cubic AuCu4Hf [#216] | HSE06 | bulk elastic modulus: 153 GPa
rhombohedral ordered TaSi1.5Ge2.5 [#160] | LDA | density of states within about 0.2 eV of the Fermi energy: 0.560 states/eV per atom
orthorhombic Sc2Se2Te [#71] | r²SCAN | static dielectric constant: 20.8
rhombohedral Cl3Si [#148] | SCAN+rVV10 | volume: 27.9 Å³/atom
orthorhombic TaTiW6 [#38] | SevenNet-0 (machine-learned potential) | frequency of the lowest Γ-point optical mode (negative values denote imaginary frequencies): 66.15 cm-1
tetragonal ordered Sr0.25Ca0.75S [#123] | LDA | formation energy from the elements: -2.32 eV per atom
HgSiF6 [R-3], on the lattice of HgGeF6 | LDA | calculated Eg: 2.87 eV
rhombohedral BaBiBrCd [#166] | r²SCAN | formation energy from the elements: -1.31 eV per atom
monoclinic ordered Ta0.5Nb0.5Ga [#6] | PET-MAD-S 1.6 (machine-learned potential) | volume: 16.4 Å³/atom
Sn2Si3 [Cm] | r²SCAN (remark: without LO-TO splitting) | highest-frequency Γ mode without LO–TO splitting: 469 cm-1
monoclinic Al3Bi3CdTe3Zn2 [#8] | PBEsol | volume: 30.9 Å³/atom
tetragonal CaGa3La2 [#123], -1.2% uniaxial strain along [001] | r²SCAN | calculated Eg: 0.00 eV